DFT results

Crystal & Space group & Case & Functional & Remark & Result \\
\hline
wurtzite BeO & - & oxygen-site vacancy (V$_{O}$), charge -2, atom: Be with 3 O at 1.60 to 1.71 Å and 3 Be at 2.11 to 2.23 Å, 2.1 Å from the defect & r2SCAN ΔSCF & such values missed their lab check, which had only other elements; functionals differ on Be's initial-state shifts & Be 1s initial-state CLS vs. defect-free bulk -2.59 eV; final-state contribution to the Be 1s core-level shift relative to the perfect crystal -0.70 eV \\
C & Fd$\bar{3}$m & arsenic–beryllium complex (As$_{C}$–Be$_{C}$), charge -1, atom: Be with 3 C at 1.61 Å and 1 As at 1.81 Å, part of the defect & r2SCAN ΔSCF & such values missed their lab check, which had only other elements; one k-point can split like atoms by about 0.3 eV; functionals differ on Be's initial-state shifts & initial-state term of ΔE$_{B}$(Be 1s) (reference: Be on the C site, defect charge -2) 1.87 eV; final-state contribution to the Be 1s core-level shift relative to Be on the C site in charge state -2 -0.25 eV \\
wurtzite GaN & - & beryllium–vacancy complex (Be$_{Ga}$–V$_{N}$), charge 0, atom: Be with 3 N at 1.70 Å, part of the defect & r2SCAN ΔSCF & such values missed their lab check, which had only other elements; functionals differ on Be's initial-state shifts & initial-state term of ΔE$_{B}$(Be 1s) (reference: Be on the Ga site, defect charge -1) 0.47 eV; final-state contribution to the Be 1s core-level shift relative to Be on the Ga site in charge state -1 0.23 eV \\
zinc-blende AlAs & - & beryllium–hydrogen complex (Be$_{Al}$–H$_{i}$), charge 0, atom: Be with 3 As at 2.23 Å, part of the defect & r2SCAN ΔSCF & such values missed their lab check, which had only other elements; one k-point can split like atoms by about 0.3 eV; functionals differ on Be's initial-state shifts & initial-state term of ΔE$_{B}$(Be 1s) (reference: Be on the Al site, defect charge -1) 0.58 eV \\
cubic BAs & F$\bar{4}$3m & arsenic–beryllium complex (As$_{B}$–Be$_{B}$), charge -1, atom: Be with 4 As at 2.12 to 2.14 Å, part of the defect & r2SCAN ΔSCF & such values missed their lab check, which had only other elements; one k-point can split like atoms by about 0.3 eV; functionals differ on Be's initial-state shifts & initial-state term of ΔE$_{B}$(Be 1s) (reference: Be on the B site, defect charge -1) 0.24 eV; final-state contribution to the Be 1s core-level shift relative to Be on the B site in charge state -1 -0.01 eV \\